Simulation summary

compound, symmetry, functional, remark, result
tetragonal K2AsOF5, I4mm, r2SCAN, -, average ε∞ 2.040; polarization-averaged long-wavelength refractive index 1.428; birefringence (ne − no) 0.018
BaSrBiTaO6, R3, r2SCAN+D3(BJ)-ATM, -, average ε∞ 5.003; polarization-averaged long-wavelength refractive index 2.237; birefringence (ne − no) -0.043
monoclinic Na2HOCl, P21/m, PBEsol, -, average ε∞ 2.516; polarization-averaged long-wavelength refractive index 1.586
orthorhombic K2OsO2BrCl3, Fmm2, LDA, -, average ε∞ 3.620; polarization-averaged long-wavelength refractive index 1.903
rhombohedral Ba3Bi2O8, R-3m, AK13, -, average ε∞ 3.731; polarization-averaged long-wavelength refractive index 1.932
monoclinic Ag2ZnSiS4, Pc, r2SCAN, -, average ε∞ 5.807; polarization-averaged long-wavelength refractive index 2.410
Cd2MgHg2ZnS6, Cm, PBEsol, doubtful, average ε∞ 6.878; polarization-averaged long-wavelength refractive index 2.623
Rb2PdF3Br, Amm2, PBEsol, -, average ε∞ 2.805; polarization-averaged long-wavelength refractive index 1.675